Simulation summary

[B3LYP-D4/C-PCM with no outer waters] aqueous [TiO(C2O4)(OH)2]²⁻, distorted square pyramidal, singlet, ligand bound by 2 carboxyl O; ligand, in any protonation state: oxalate: minimum Ti–O_carboxyl bond distance = 2.105 angstrom, longest Ti–O(carboxyl) bond length = 2.123 angstrom, d(Ti–O_oxo) = 1.669 angstrom, d_min(Ti–OH) = 1.900 angstrom, longest Ti–O(hydroxo) distance = 1.918 angstrom